[r²SCAN] double perovskite ReLa2LiO6(010), 5.7 Å film: total magnetic moment per atom = 0.0 μB/atom
[HSE12s] tetragonal HgAg2GeTe4(100) in I-42m, #121, 15.8 Å film: calculated smallest direct gap = 1.058 eV
[GGA-PBEsol] trigonal Y3AsS2(11-20) in P-3m1, #164, 5.9 Å film: work function Φ = 3.1 eV
[GGA-PBEsol] Fe2Co3Ga in P-3m1: total magnetic moment per atom = 1.6 μB/atom
[HSE] cubic HgNaRb2F6 in Fm-3m, #225, point defect Ag_Hg, 1 in 4 (remark: doubtful: the average over energy may be far from the value at the Fermi level itself, and can even change the other way): electronic DOS in a window of about ±0.4 eV centered on the Fermi energy = 0.470 states/eV per atom
[GGA-PBEsol] trigonal Nb2TiZrN4(11-20) in P3m1, #156, 6.0 Å film: work function Φ = 3.8 eV
[r2SCAN+rVV10] cubic CuKF3, neutral point defect V_Cu, 40-atom cell, from the pure elements: E_f = 2.1 eV
[r²SCAN] Co3Zn in P-6m2, Ni substituting for Co (next to 12 Co), 3.7% Ni: unit-cell parameter a = 2.527 Å, c lattice constant = 8.201 Å, average distance from the impurity site to the 12 nearest atoms = 2.491 Å, atomic volume change ΔΩ/Ω0 = -0.040 %
[mBEEF] tetragonal Ag4Ca2Ba2TeS3F4 in I4mm, #107 (remark: doubtful: it includes the strain energy of another functional's geometry): E_f = -2.1 eV atom⁻¹
[PET-OMat-S (machine-learned potential)] trigonal ZnMg5Ba3Sb6 in P31m, #157: speed of sound (shear waves, polycrystal) = 2.214 km/s, θD from the mean sound velocity = 229.0 K
[GAM] tetragonal Pt4Mo(100) in I4/m, #87, 12.4 Å film: work function Φ = 5.0 eV
[r²SCAN] Sc3AsSe2 in C2/m: unit-cell parameter a = 6.683 Å, unit-cell edge length b = 11.64 Å, c lattice constant = 3.868 Å, theoretical density = 4.974 g/cc, mean nearest-neighbour distance = 2.695 Å, average distance from Se to its 6 nearest neighbors = 2.763 Å
[HSE] hexagonal Sn3Pd3Mg2 in P63/mcm, #193, point defect Li_Mg, 1 in 8: electronic DOS in a window of about ±0.4 eV centered on the Fermi energy = 0.281 states/eV per atom
[PET-OMat-S (machine-learned potential)] orthorhombic Ni2PtCo3Mn2 in Cmmm, #65: arithmetic mean of the Voigt and Reuss shear moduli = 75.12 GPa, polycrystalline Young's modulus (Hill) = 194.3 GPa, highest zone-center phonon frequency of the computed cell = 267.0 cm-1, Poisson's ratio from the Hill-averaged bulk and shear moduli = 0.293, polycrystalline longitudinal sound velocity = 4.954 km/s, speed of sound (shear waves, polycrystal) = 2.680 km/s
[r²SCAN] trigonal SnAuPdSb in P3m1, #156: volume per atom = 22 Å³ per atom
[HSE] L12 SnPd3 in Pm-3m, #221, point defect Sb_Pd, 1 in 24 (remark: doubtful: it includes the strain energy of another functional's geometry): energy of substitution = 1.3 eV